DFT results

We ran hybrid DFT (HSE06) on rocksalt HfC and found that its density of states within about 0.4 eV of the Fermi level is 0.082 states/eV per atom.
When MoVS$_{2}$Se$_{2}$ (P3m1) (at 4 gigapascals) is calculated with PBEsol+DMFT, the largest lasting moment of a d shell in the paramagnet is 0.498 μB, the largest instantaneous moment of a d shell is 1.838 μB and the mass enhancement of the quasiparticles is 1.440.
When perovskite YScO$_{3}$ is calculated with r2SCAN+D3(BJ), the formation energy is -3.9 eV/atom.
When AgCuIn$_{2}$ (Amm2) is calculated with DFT (PBEsol), the density of states within about 0.2 eV of the Fermi level is 0.289 states/eV per atom, the shear modulus (Hill average) is 22.34 GPa, the Young's modulus (Hill average) is 61.32 GPa, the Drude plasma energy (mean over directions) is 7.918 eV, the resistivity times mean free path, ρλ (mean over directions) is 9.769 10⁻¹⁶ Ω m² and the Poisson's ratio (Hill average) is 0.372.